Simulation summary

When NaCuCd2F8 (#65) is calculated with HSE06 hybrid DFT, the computed minimum vertical gap between the valence and conduction bands is 3.26 eV. We ran HSE06 hybrid DFT on RaSr2P2 (#164) and found that its computed minimum vertical gap between the valence and conduction bands is 2.14 eV, its computed E_gap with SO coupling is 2.09 eV and its computed minimum vertical band gap in the presence of SOC is 2.09 eV. When CsGa3 (#119) is calculated with HSE06 hybrid DFT, the computed minimum vertical gap between the valence and conduction bands is 0.72 eV and the computed E_gap with SO coupling is 0.45 eV. When Ca3EuN2I2 (Pm) is calculated with HSE06 hybrid DFT, the computed minimum vertical gap between the valence and conduction bands is 1.70 eV. We ran HSE06 hybrid DFT on Cu2Cr2O7 (#15) and found that its computed minimum vertical gap between the valence and conduction bands is 1.53 eV. We ran HSE06 hybrid DFT on AgCu2SbSe4 (#121) and found that its computed minimum vertical gap between the valence and conduction bands is 0.28 eV, its computed E_gap with SO coupling is 0.21 eV and its computed minimum vertical band gap in the presence of SOC is 0.21 eV. When Rb3Hg2Br5Cl2 (#139) is calculated with HSE06 hybrid DFT, the computed minimum vertical gap between the valence and conduction bands is 1.93 eV, the computed E_gap with SO coupling is 0.72 eV and the computed minimum vertical band gap in the presence of SOC is 1.75 eV. We ran HSE06 hybrid DFT on K3Ce2PuTe6 (#12) and found that its computed minimum vertical gap between the valence and conduction bands is 2.20 eV. When CuPtTaO6 (#102) is calculated with HSE06 hybrid DFT, the computed minimum vertical gap between the valence and conduction bands is 1.52 eV and the computed E_gap with SO coupling is 1.48 eV. We ran HSE06 hybrid DFT on Na3CePu2Se6 (#12) and found that its computed minimum vertical gap between the valence and conduction bands is 2.43 eV. When NaCdIrCl6 (#163) is calculated with r2SCAN+rVV10, the computed minimum vertical gap between the valence and conduction bands is 2.53 eV and the computed E_gap with SO coupling is 2.41 eV. When CoCrO4H2 (P-3m1) is calculated with HSE06 hybrid DFT, the computed minimum vertical gap between the valence and conduction bands is 3.77 eV. We ran HSE06 hybrid DFT on Hf(O2)(SO4) (#62) and found that its computed minimum vertical gap between the valence and conduction bands is 4.94 eV, its computed E_gap with SO coupling is 4.94 eV and its computed minimum vertical band gap in the presence of SOC is 4.94 eV. When KZn2Cl5 (#11) is calculated with HSE06 hybrid DFT, the computed minimum vertical gap between the valence and conduction bands is 5.72 eV and the computed E_gap with SO coupling is 5.71 eV. We ran HSE06 hybrid DFT on Rb2CdNp3S8 (#8) and found that its computed minimum vertical gap between the valence and conduction bands is 2.37 eV. We ran HSE06 hybrid DFT on Li3Mo(PO4)2 (#12) and found that its computed minimum vertical gap between the valence and conduction bands is 4.04 eV. When LiPaSnSe4 (#74) is calculated with r2SCAN+rVV10, the computed minimum vertical gap between the valence and conduction bands is 0.64 eV and the computed E_gap with SO coupling is 0.43 eV. We ran HSE06 hybrid DFT on C9H14ClNO6 (C2/c) and found that its computed minimum vertical gap between the valence and conduction bands is 4.42 eV and its computed E_gap with SO coupling is 4.39 eV. When La2Bi2Ti3O12 (#42) is calculated with HSE06 hybrid DFT, the computed minimum vertical gap between the valence and conduction bands is 3.76 eV, the computed E_gap with SO coupling is 3.49 eV and the computed minimum vertical band gap in the presence of SOC is 3.76 eV. When LiZn2GaSe4 (I-42m) is calculated with HSE06 hybrid DFT, the computed minimum vertical gap between the valence and conduction bands is 2.75 eV, the computed E_gap with SO coupling is 2.62 eV and the computed minimum vertical band gap in the presence of SOC is 2.62 eV. When TlRuH2Cl8 (#2) is calculated with HSE06 hybrid DFT, the computed minimum vertical gap between the valence and conduction bands is 2.03 eV. We ran r2SCAN+rVV10 on Na2MnHf2Te6 (#12) and found that its computed minimum vertical gap between the valence and conduction bands is 0.79 eV and its computed E_gap with SO coupling is 0.39 eV. When Rb3Ho2YSe6 (C2/m) is calculated with HSE06 hybrid DFT (remark: 4f levels left out), the computed minimum vertical gap between the valence and conduction bands is 3.27 eV. We ran HSE06 hybrid DFT on RbTlIBr (#123) and found that its computed minimum vertical gap between the valence and conduction bands is 3.20 eV, its computed E_gap with SO coupling is 2.79 eV and its computed minimum vertical band gap in the presence of SOC is 2.79 eV. When C21H15NS (#2) is calculated with HSE06 hybrid DFT, the computed minimum vertical gap between the valence and conduction bands is 2.94 eV and the computed E_gap with SO coupling is 2.89 eV. We ran HSE06 hybrid DFT on Rb3KAg2P2 (#6) and found that its computed minimum vertical gap between the valence and conduction bands is 1.82 eV and its computed E_gap with SO coupling is 1.81 eV. When Rb4ThMo4O16 (C2/c) is calculated with HSE06 hybrid DFT, the computed minimum vertical gap between the valence and conduction bands is 5.15 eV, the computed E_gap with SO coupling is 5.15 eV and the computed minimum vertical band gap in the presence of SOC is 5.15 eV. When Sr2CoOsO6 (P-1) is calculated with HSE06 hybrid DFT, the computed minimum vertical gap between the valence and conduction bands is 1.22 eV. We ran HSE06 hybrid DFT on C2H5CdN3O5S (#2) and found that its computed minimum vertical gap between the valence and conduction bands is 6.44 eV and its computed E_gap with SO coupling is 6.40 eV. We ran r2SCAN+rVV10 on C12H16Cl2CuN4O8 (#2) and found that its computed minimum vertical gap between the valence and conduction bands is 2.57 eV. We ran HSE06 hybrid DFT on Tl2InGaI4 (#10) and found that its computed minimum vertical gap between the valence and conduction bands is 1.81 eV, its computed E_gap with SO coupling is 1.59 eV and its computed minimum vertical band gap in the presence of SOC is 1.61 eV. When Mn(AsF6)2 (P-1) is calculated with HSE06 hybrid DFT, the computed minimum vertical gap between the valence and conduction bands is 5.43 eV.